Calculated properties

crystal  symmetry  functional  remark  result
tetragonal CuLaI4(102) surface  P4/nbm, No. 125  r²SCAN+D4  -  surface energy σ 0.13 J/m²
monoclinic W2Zr5Y4C8  C2/m, No. 12  DFT (r2SCAN)  -  heat of formation -0.63 eV atom⁻¹
Ag7Au11In2  P4mm  DFT (r2SCAN)  -  theoretical band gap 0.00 eV
trigonal Pt7CoFe  P312, No. 149  DFT (r2SCAN)  the magnetic order is undecided  largest atom-resolved magnetic moment 3.50 μ_B; saturation magnetisation μ_0M_s 0.69 T; unsigned degree of spin polarisation at EF 28 %; lowest energy among non-FM spin configurations, referenced to FM 2 meV per magnetic atom